{"formula": "monoclinic Dy2O3", "case": "substitutional Ca impurity at the Dy site, Wyckoff site 4i, x = 0.47, y = 0, z = 0.19", "xc": "HSE06", "remark": "further charges may be stable; 4f levels left out", "transition level ε(+/−) measured from the VBM [eV]": 0.73, "transition level ε(+/−) measured down from the CBM [eV]": 4.83}